PET-MAD-S 1.6+D3(BJ) (machine-learned potential) run on rhombohedral ZnIn2S4 (R3m), sheet, 1 layer finished: cleavage energy = 0.57 J/m²
DFT (LDA) run on OSn (Pmn2_1, orthorhombic), freestanding sheet, 1 layer finished: cleavage energy = 0.30 J/m²
optB86b-vdW run on BiInSe2Te (R3m), sheet, 2 layers finished: cleavage energy = 0.36 J/m²
r²SCAN+D3(BJ) run on 2H-SSeW, freestanding sheet, 2 layers finished: cleavage energy = 0.52 J/m²
rev-vdW-DF2 run on Ge2IN (Pmn2_1, orthorhombic), freestanding sheet, 1 layer finished: cleavage energy = 0.32 J/m²
PBE+D3(BJ) run on MoSeTe (R3m, rhombohedral), freestanding sheet, 2 layers finished: cleavage energy = 0.64 J/m²
PBE+D3(BJ) run on β-GaS, freestanding sheet, 1 layer finished: cleavage energy = 0.28 J/m²
PBEsol+D3(BJ) run on berndtite (S2Sn) (P-3m1, trigonal), freestanding sheet, 1 layer finished: cleavage energy = 0.51 J/m²